| Formula | Space group | System | Theory | Remark | Result |
|---|---|---|---|---|---|
| the second transition state in the aqueous oxidation of the Si-H bond of SiH(GeH3)2-H (a cluster model of SiGe) by HO2⁻ | - | 3 further explicit waters, etchant at 1 mol/L, multistep oxidation; at this point: H-O forms, Si-H breaks, O-O breaks and H transfer | ωB97M-V/SMD//B3LYP-D4 | - | Si-H Wiberg bond order (bond to the leaving group) 0.53; intrinsic atomic orbital charge on the central Si 0.64 e; intrinsic atomic orbital charge on the leaving H -0.16 e |
| gaseous Si(NCO)3⁺ | - | singlet, cation of: tris(isocyanato)silicon | ωB97X-D3(BJ) | - | zero-point energy 1.202 eV |
| single substitutional As impurity in the surface plane of Mo(100) | - | - | BEEF-vdW on rescaled rev-vdW-DF2 geometries | the same calculation in rev-vdW-DF2 missed its lab check on pure metals; run without spin, though it may be magnetic; metastable, as the impurity lies lower away from the site | substitution energy (As taken from gaseous AsH3 minus 3/2 H2, Mo returned to solid Mo) -2.68 eV; segregation energy (from the like site 4.6 Å deep, negative if this site is favored) -2.76 eV |
| Ti | P63/mmc | Al migration by the vacancy mechanism, on Ti's site, paired with a vacancy of Ti | optB86b-vdW on r²SCAN geometries | the same calculation in r2SCAN missed its lab check on differences between solutes | activation energy of diffusion with equilibrium vacancies 2.97 eV; activation energy of diffusion at a fixed vacancy concentration 0.79 eV |
| a-InGaZnO (In:Ga:Zn = 3:1:2) | - | O atom (of a hydroxyl; neighbours In at 2.11 Å (which has 5 O), In at 2.14 Å (6 O); H at 0.988 Å; 0.99 Å from the defect) at interstitial H (charge +1; as a hydroxyl; nearest metals In at 2.4 Å, In at 2.6 Å, In at 2.8 Å, In at 2.9 Å and In at 3.4 Å), broadened by 1 eV, energy scale aligned to the experimental peak of ZnO | r²SCAN with half a core hole | not checked against measurements; a learned potential made the glass | peak cross-section of the O K-edge absorption (1st of 3 peaks) 0.74 Mb; peak cross-section of the O K-edge absorption (2nd of 3 peaks) 1.22 Mb; peak cross-section of the O K-edge absorption (3rd of 3 peaks) 1.01 Mb |
| a-SiO$_{2}$ after densification | - | one H2 molecule, one amorphous cell, at its Si10O10 ring bottleneck, nearest atom 2.13 Å from the center in the gas-free matrix, minimum penetrant–matrix distance H–O 2.19 Å | r²SCAN+rVV10 | not checked against measurements; the glass is a bond-switching model | barrier to permeation (highest point of the easiest path through the glass, relative to the free gas) 0.47 eV; barrier to diffusion (highest point of the easiest path through the glass, relative to the lowest site) 0.62 eV; zero-point correction to the barrier to permeation 0.13 eV |
| a-InGaZnO (In:Ga:Zn = 1:2:1) | - | H atom (neighbours In at 1.86 Å (which has 4 O), Zn at 1.87 Å (3 O), Ga at 2.19 Å (3 O); nearest O at 2.68 and 2.73 Å) at an O vacancy holding one H (charge 0; as H on metal; the missing O was bonded to 2 In and 1 Ga; nearest metals Zn at 1.7 Å, Ga at 1.9 Å, In at 2.4 Å, In at 2.5 Å and In at 3.8 Å) | LAK on r²SCAN geometries | a learned potential made the glass; it may ionize in a larger cell; this form is never the stable one in HSE06 | net s spin on the atom (in its PAW sphere) 0.008 electrons |
| *SiCl$_{2}$OCH(CH$_{3}$)$_{2}$ → *SiClOCH(CH$_{3}$)$_{2}$ + *Cl on C54-TiSi$_{2}$(111) (Si-terminated) | - | - | optB88-vdW//rev-vdW-DF2 | not checked against measurements | reaction energy (each species adsorbed separately) 0.38 eV |
| hexagonal La2O3 | P-3m1 | C migration by the vacancy mechanism, path: the lowest for long-range travel within one plane, on O's site, paired with a vacancy of O, charge 0 | r2SCAN meta-GGA | a rival form or path lies close; not checked against measurements | migration volume (positive if pressure raises the barrier) -3.9 Å³; slope of the migration barrier with tensile biaxial strain in the (001) plane 17 meV/%; slope of the migration barrier with tensile strain under uniaxial stress along [100] (minimum over orientations) -6 meV/%; slope of the migration barrier with tensile strain under uniaxial stress along [100] (maximum over orientations) 22 meV/% |
| ScF$_{3}$(100) (6-fold coordinated site) | - | reaction Sc(CH3)* + 2 F* → Sc vacancy + ScF2(CH3)(g) at a top Sc atom (originally bonded to 6 F), cell area 1.62 nm² | RPBE//r²SCAN+rVV10 | not checked against measurements; includes a rearrangement of the surface; the vacancy's form may be peculiar to r2SCAN+rVV10 | desorption energy of the etch product 4.15 eV |
| Cl-atom loss on electron ionization of gaseous GeCl(OH)$_{2}$ (products: Ge(OH)$_{2}$⁺ + Cl + 2 e⁻) | - | - | ωB97M-V//ωB97X-D3(BJ) | not checked against measurements | thermochemical threshold energy at 0 K 11.51 eV |
| tetragonal SnO$_{2}$ (P42/mnm) with 6.25% of the Sn atoms replaced by Mo (1.7×10²¹ cm⁻³) | - | neutral dopants in a periodic supercell, undoped r2SCAN lattice parameters | r2SCAN meta-GGA | not checked against measurements | mean linear lattice strain if the cell were freed -0.078 %; lattice strain along c if the cell were freed 0.040 %; lattice strain perpendicular to c if the cell were freed -0.137 %; linear lattice strain per dopant density -0.45 Å³; calculated change in the band gap from the dopants' lattice strain alone 0.022 eV |